DFT results

r2SCAN shifted to the HSE06 gap + spin-orbit coupling run on K2AtBr (space group R-3m, rhombohedral) finished: refractive index at long wavelengths = 1.75, electronic permittivity = 3.06, refractive index at 589 nm = 1.80, birefringence at long wavelengths = 0.002, birefringence at 589 nm = 0.001, Abbe number = 20
r2SCAN+rVV10 shifted to the HSE06 gap run on SrCeAs2 (space group P63/mmc, hexagonal) finished: refractive index at long wavelengths = 3.54, electronic permittivity = 12.6, refractive index at 589 nm = 4.03, birefringence at long wavelengths = 0.157, birefringence at 589 nm = 0.723, onset of direct absorption at 1 per μm = 1.40 eV
r2SCAN shifted to the HSE06 gap run on MgScO(BO3) (space group Pmc21, orthorhombic) finished: refractive index at long wavelengths = 1.77, electronic permittivity = 3.12, refractive index at 589 nm = 1.79, birefringence at long wavelengths = 0.053, birefringence at 589 nm = 0.057, Abbe number = 53
r2SCAN+U shifted to the HSE06 gap run on BaMnF5 (space group C2/c, monoclinic) finished: refractive index at long wavelengths = 1.57, electronic permittivity = 2.46, refractive index at 589 nm = 1.58, birefringence at long wavelengths = 0.076, birefringence at 589 nm = 0.079, Abbe number = 60
r2SCAN+rVV10 shifted to the HSE06 gap run on Tl2PdI2Br2 (space group Pmm2) finished: refractive index at long wavelengths = 2.28, electronic permittivity = 5.18, refractive index at 589 nm = 2.47, birefringence at long wavelengths = 0.277, birefringence at 589 nm = 0.436, onset of direct absorption at 1 per μm = 2.36 eV
r2SCAN+rVV10 shifted to the HSE06 gap run on Tl5ScS4 (space group C2/m, monoclinic) finished: refractive index at long wavelengths = 3.07, electronic permittivity = 9.44, refractive index at 589 nm = 4.01, birefringence at long wavelengths = 0.170, birefringence at 589 nm = 0.659, onset of direct absorption at 1 per μm = 2.07 eV
r2SCAN shifted to the HSE06 gap run on LaIn(PO4)2 (space group P-3, trigonal) finished: refractive index at long wavelengths = 1.71, electronic permittivity = 2.93, refractive index at 589 nm = 1.73, birefringence at long wavelengths = 0.036, birefringence at 589 nm = 0.037, Abbe number = 64
r2SCAN shifted to the HSE06 gap run on CePaO4 (space group R-3m, rhombohedral) finished: refractive index at long wavelengths = 2.29, electronic permittivity = 5.25, refractive index at 589 nm = 2.94, birefringence at long wavelengths = 0.129, birefringence at 589 nm = 0.090, onset of direct absorption at 1 per μm = 2.20 eV
r2SCAN shifted to the HSE06 gap run on KHf(CO3)(PO4) (space group P21, monoclinic) finished: refractive index at long wavelengths = 1.59, electronic permittivity = 2.52, refractive index at 589 nm = 1.60, birefringence at long wavelengths = 0.096, birefringence at 589 nm = 0.101, Abbe number = 60
r2SCAN+U+rVV10 shifted to the HSE06 gap run on Cr(BF4)2 (space group C2/m, monoclinic) finished: refractive index at long wavelengths = 1.39, electronic permittivity = 1.93, refractive index at 589 nm = 1.39, birefringence at long wavelengths = 0.027, birefringence at 589 nm = 0.028, Abbe number = 120
r2SCAN+rVV10 shifted to the HSE06 gap run on Rb3Pr2SmSe6 (space group C2/m) finished: refractive index at long wavelengths = 2.27, electronic permittivity = 5.18, refractive index at 589 nm = 2.43, birefringence at long wavelengths = 0.125, birefringence at 589 nm = 0.175, Abbe number = 9.6
r2SCAN+U shifted to the HSE06 gap run on MgNiAl4O8 (space group R3m, rhombohedral) finished: refractive index at long wavelengths = 1.74, electronic permittivity = 3.02, refractive index at 589 nm = 1.76, birefringence at long wavelengths = 0.024, birefringence at 589 nm = 0.028, Abbe number = 61
r2SCAN+U shifted to the HSE06 gap run on MgNi4O8 (space group R-3m) finished: refractive index at long wavelengths = 2.57, electronic permittivity = 6.59, refractive index at 589 nm = 2.85, birefringence at long wavelengths = 0.438, birefringence at 589 nm = 0.564, onset of direct absorption at 1 per μm = 2.51 eV
r2SCAN+rVV10 shifted to the HSE06 gap run on Mg4MnSe5 (space group Cm, monoclinic) finished: refractive index at long wavelengths = 2.13, electronic permittivity = 4.54, refractive index at 589 nm = 2.22, birefringence at long wavelengths = 0.016, birefringence at 589 nm = 0.024, Abbe number = 17
r2SCAN+rVV10 shifted to the HSE06 gap run on Ba2BeP2 (space group Ibam) finished: refractive index at long wavelengths = 2.91, electronic permittivity = 8.47, refractive index at 589 nm = 3.42, birefringence at long wavelengths = 0.272, birefringence at 589 nm = 0.248, onset of direct absorption at 1 per μm = 1.20 eV
r2SCAN shifted to the HSE06 gap run on Na2BrF8 (space group C2/m) finished: refractive index at long wavelengths = 1.64, electronic permittivity = 2.69, refractive index at 589 nm = 1.68, birefringence at long wavelengths = 0.170, birefringence at 589 nm = 0.207, Abbe number = 20